Computed values

Ni4Pd5 (Immm)
functional: DFT-r2SCAN
G: 67 GPa
Young's modulus: 179 GPa

Hf4 N4 Zr1 (I4/m), (310) surface
functional: DFT-r2SCAN
work function φ: 2.80 eV

Ca2 Ge3 Y3 (P6₃/mcm), (101̄2) surface
functional: DFT-r2SCAN
specific surface energy: 0.89 J m⁻²

Cu1 O2 Tl1 (Cmcm)
functional: r2SCAN+rVV10
computed VBM–CBM gap: 0.35 eV

Sb2 Sr10 Te7 (I4̄m2), neutral Te monovacancy, at the Te-rich extreme
functional: r2SCAN+rVV10
formation energy: 4.52 eV

NiAs-type PtBi (P6₃/mmc), neutral Pt monovacancy
functional: r2SCAN+rVV10
change in net spin moment caused by a single vacancy: 0.00 Bohr magnetons

Sc2 W7 (I4/mmm)
functional: DFT-r2SCAN
magnetization M: 0.00 μB per atom

As1 Sb3 Te2 (P3m1)
functional: r2SCAN+D4
ΔEf: -0.06 eV/atom